Simulation summary

## cubic AgSe(110) surface [F-43m], 10.5 Å thick film
PBEsol results
remark: doubtful: it includes the strain energy of another functional's geometry
surface energy: 0.3 J/m2

## Hf4CP4 [I4/mmm], (100) surface, 6.8 Å film
PBEsol results
surface energy: 1.0 J/m2

## rhombohedral InGaZnO4(11-20) surface [R3m], 6.7 Å thick film
r2SCAN results
surface energy: 1.2 J/m2

## rhombohedral CsNaCl2(11-20) surface [R-3m], 11.1 Å thick film
PBEsol results
remark: doubtful: it includes the strain energy of another functional's geometry
surface energy: 0.2 J/m2

## WZ AlAs(11-20) surface, 12.1 Å thick film
PET-OMat-S (machine-learned potential) results
surface energy: 0.6 J/m2

## cubic KI(110) surface [Pm-3m], 9.2 Å thick film
PBE+SOC results
remark: doubtful: it includes the strain energy of another functional's geometry
surface energy: 0.2 J/m2
experiment: KI (Fm-3m): surface energy 0.139 J/m² ((001) face, extrapolated to 0 K, cleavage or contact angle)

## D022 TiAl3(100) surface [I4/mmm], 5.7 Å thick film
r2SCAN results
remark: doubtful: it includes the strain energy of another functional's geometry
surface energy: 2.0 J/m2

## monoclinic Sb4Se3Te3(010) surface [C2/m], 4.2 Å thick film
PBEsol results
surface energy: 0.2 J/m2

## orthorhombic Mo2CSi(100) surface [Pmn2_1], 4.5 Å thick film
LDA results
remark: doubtful: it includes the strain energy of another functional's geometry
surface energy: 3.1 J/m2

## Ta [Im-3m], (111) surface, 5.7 Å film
spline MEAM (force field) results
surface energy: 3.1 J/m2
experiment: Ta (Im-3m): mean surface energy 2.5 J/m² (at the melting point)

## theta-TaN(11-20) surface, 7.3 Å thick film
WC results
remark: doubtful: it includes the strain energy of another functional's geometry
surface energy: 3.7 J/m2

## CaMgGe2Si2 [R3m], (11-20) surface, 7.7 Å film
PBEsol results
surface energy: 0.9 J/m2

## orthorhombic InBAsP(100) surface [Pmn2_1], 5.5 Å thick film
PET-MAD-S 1.6 (machine-learned potential) results
surface energy: 0.8 J/m2

## monoclinic TaNb4Ru5(100) surface [C2/m], 6.6 Å thick film
r2SCAN results
surface energy: 2.6 J/m2

## tetragonal BaNi2AsP(100) surface [I4mm], 5.9 Å thick film
PBEsol results
surface energy: 1.0 J/m2

## alpha-quartz SiO2(0001) surface [P3_221], 9.1 Å thick film
SevenNet-l3i5 (machine-learned potential) results
surface energy: 2.2 J/m2
experiment: SiO2 (quartz, P3121): mean surface energy 0.78 J/m² (powder)